Computed values

We ran DFT (r2SCAN) on the point defect Mn_Ti in γ-CuTi-type TiAg (1 out of 16) and found that its substitution energy E_sub is 0.56 eV. When the point defect Sn_Ga in In2GaP2As in I-4m2 (1 out of 5) is calculated with DFT (PBEsol), the substitution energy E_sub is 1.14 eV. When the point defect S_Sb (next to 2 Ga and 2 In) in InGa4P2Sb3 in Cm (1 out of 9) is calculated with SevenNet-l3i5 (machine-learned potential), the substitution energy E_sub is -0.84 eV. We ran MACE-MPA-0 (machine-learned potential) on Ag substituting for Zr (8-fold site) in Mn5Si3-type Zr5Si3 in P63/mcm (1 in 20) and found that its substitution energy E_sub is 1.75 eV. We ran DFT (PBEsol) on the point defect B_C in Mg2Rh6C in Fm-3m (1 out of 4) and found that its substitution energy E_sub is -0.62 eV. When Se substituting for O (site 3 of 3) in La3SnO3 in P-1 (1 in 12) is calculated with hybrid DFT (HSE06), the substitution energy E_sub is 2.90 eV. When the point defect Y_Pd in TaPd in P4/nmm (1 out of 16) is calculated with hybrid DFT (HSE06), the substitution energy E_sub is 3.03 eV. When the point defect Bi_Co in full-Heusler Co2MnGa (1 out of 16) is calculated with PET-OMat-S (machine-learned potential), the substitution energy E_sub is 3.72 eV. We ran r²SCAN+D3(BJ)-ATM on the point defect Hf_Zr in double perovskite MgLa2ZrO6 (1 out of 4) and found that its substitution energy E_sub is -0.31 eV. We ran hybrid DFT (HSE06) on the point defect Se_S (3-fold site) in K2SrZn2S4 in C2/m (1 out of 24) and found that its substitution energy E_sub is 0.08 eV. When the point defect Li_Ti in Ti4Co7Ge6 in Im-3m (1 out of 8) is calculated with r²SCAN+SOC (remark: doubtful: it includes the strain energy of another functional's geometry), the substitution energy E_sub is 1.04 eV. We ran DFT (r2SCAN) on the point defect Hf_Sn in SnSb2Te4 in R-3m (1 out of 4) (remark: doubtful: it includes the strain energy of another functional's geometry) and found that its substitution energy E_sub is -0.33 eV. When the point defect Cl_S in KN2O2SF5 in P21/m (1 out of 4) is calculated with DFT (LDA) (remark: doubtful: it includes the strain energy of another functional's geometry), the substitution energy E_sub is 7.57 eV. When the point defect Au_Mg (14-fold site) in Ba4Mg3Ag in P4/mmm (1 out of 12) is calculated with DFT (PBEsol), the substitution energy E_sub is -0.97 eV. We ran hybrid DFT (HSE06) on the point defect Au_Mg in CaMgAg4 in F-43m (1 out of 4) (remark: doubtful: it includes the strain energy of another functional's geometry) and found that its substitution energy E_sub is -0.17 eV. We ran AM05 on the point defect P_As in K2NaInAs2 in C2/c (1 out of 8) (remark: doubtful: it includes the strain energy of another functional's geometry) and found that its substitution energy E_sub is 0.19 eV. We ran vdW-DF on the point defect Co_Si (site 2 of 2) in dipalladium silicide in P31m (1 out of 9) (remark: doubtful: it includes the strain energy of another functional's geometry) and found that its substitution energy E_sub is 1.90 eV. We ran DFT (LDA) on the point defect Pt_B (7-fold site) in α-rhombohedral elemental boron (1 out of 48) (remark: doubtful: it includes the strain energy of another functional's geometry) and found that its substitution energy E_sub is 2.96 eV. We ran LAK on the point defect B_Si (6-fold site) in BaSi4O9 in P-6c2 (1 out of 8) (remark: doubtful: it includes the strain energy of another functional's geometry) and found that its substitution energy E_sub is 5.31 eV. When the point defect Mn_Ni in Hf4NiSi in I422 (1 out of 4) is calculated with PET-OMat-S (machine-learned potential), the substitution energy E_sub is 0.78 eV. We ran DFT (PBEsol) on the point defect Al_Co (11-fold site) in CuCo2Ge2 in P2/c (1 out of 12) (remark: doubtful: it relaxed to a cell whose proportions differ from the given one's by over 8%) and found that its substitution energy E_sub is 0.64 eV. We ran r²SCAN+rVV10 on the point defect Zn_Ga in VFe6Ga in P4/mmm (1 out of 4) (remark: doubtful) and found that its substitution energy E_sub is 0.48 eV. When the point defect Au_Ge in Ge2As2Te5 in P-3m1 (1 out of 8) is calculated with DFT (LDA) (remark: doubtful: it includes the strain energy of another functional's geometry), the substitution energy E_sub is 0.07 eV. When the point defect Pt_Pd in PdCo3SiGe3 in Cm (1 out of 4) is calculated with PET-OMat-S (machine-learned potential), the substitution energy E_sub is -0.03 eV.